## NbSiP in P4/nmm, +1.5% shear strain between [001] and [110]
AM05 results
mean density of states in a window of roughly ±0.2 eV centred on EF: 0.204 states/eV per atom
strain energy: 0.038 meV atom⁻¹
τ_shear: 0.415 GPa

## Hf4Al2CN in P-3m1, No. 164
LDA results
mean density of states in a window of roughly ±0.2 eV centred on EF: 0.370 states/eV per atom

## Sr-Mg-Cu-Ga compound SrMg2CuGa in I4mm, No. 107
r²SCAN results
mean density of states in a window of roughly ±0.2 eV centred on EF: 0.659 states/eV per atom
intraband plasma frequency ωp (isotropic average): 5.680 eV
in-plane Drude plasma frequency: 5.453 eV
Drude ħω_p (c-axis component): 6.109 eV
⟨ρλ⟩ (orientational average): 10.45 10⁻¹⁶ Ω m²
bulk resistivity × MFP, basal plane: 10.13 10⁻¹⁶ Ω m²

## Nb3Se2Te4 in P3m1, No. 156, at a pressure of 2 GPa
rVV10 results
mean density of states in a window of roughly ±0.2 eV centred on EF: 1.056 states/eV per atom

## Rh-Cu-Al compound Rh2CuAl in Fm-3m, No. 225
HSEsol+SOC results
mean density of states in a window of roughly ±0.2 eV centred on EF: 0.477 states/eV per atom
average band velocity magnitude at EF: 6.958 10⁵ m/s

## Ti-Rh compound Ti2Rh in I4/mmm, No. 139, -3.6% (001) biaxial strain
SG4 results
remark: doubtful: the average over energy may be far from the value at the Fermi level itself, and can even change the other way
mean density of states in a window of roughly ±0.2 eV centred on EF: 0.442 states/eV per atom

## ZrIn3 in I4/mmm, +2.4% biaxial strain in the (001) plane
MS-PBEl results
mean density of states in a window of roughly ±0.2 eV centred on EF: 0.414 states/eV per atom
average band velocity magnitude at EF: 5.747 10⁵ m/s
strain energy: 14.13 meV atom⁻¹
mean biaxial stress (tension positive): 4.029 GPa

## B3AlP3As in Pmm2
LDA results
mean density of states in a window of roughly ±0.2 eV centred on EF: 0.075 states/eV per atom

## Ir-Pd-Cu-Ga compound IrPdCuGa in F-43m, No. 216, +2% (001) biaxial strain
r²SCAN results
mean density of states in a window of roughly ±0.2 eV centred on EF: 0.328 states/eV per atom
average band velocity magnitude at EF: 6.104 10⁵ m/s
strain energy: 6.609 meV atom⁻¹
mean biaxial stress (tension positive): 4.131 GPa

## chromium tin oxide CrSnO2 in P6_3/mmc, No. 194, +1.5% biaxial strain in (11-20), no Poisson relaxation
r²SCAN+rVV10 results
mean density of states in a window of roughly ±0.2 eV centred on EF: 0.102 states/eV per atom
spin polarisation near the Fermi level: 5.27 %
maximum site-projected spin moment: 2.637 Bohr magnetons
strain energy: 6.372 meV atom⁻¹
mean biaxial stress (tension positive): 5.100 GPa

## D019 WCo3 in P63/mmc, -3% biaxial strain in the (0001) plane, other dimensions held
LDA results
mean density of states in a window of roughly ±0.2 eV centred on EF: 1.018 states/eV per atom
maximum site-projected spin moment: 0.001 Bohr magnetons

## Ba-Ga compound BaGa4 in I4/mmm, No. 139
vdW-DF results
mean density of states in a window of roughly ±0.2 eV centred on EF: 0.321 states/eV per atom